DFT results

Task: estimate the the Bethe-Salpeter equation (on r²SCAN's bands, from G0W0's gap) result for K$_9$Na$_3$HgBe$_5$F$_{24}$ (space group R3, #146) (gap: G0W0).
Answer: computed photon energy of the first bright exciton (counted from G0W0's gap) 7.66 eV

Task: estimate the the Bethe-Salpeter equation (on r²SCAN's bands, from G0W0's gap) result for Sc$_2$Si$_2$O$_7$ (scandium disilicate) (space group P4$_3$2$_1$2, #96) (gap: G0W0).
Answer: computed photon energy of the first bright exciton (counted from G0W0's gap) 6.69 eV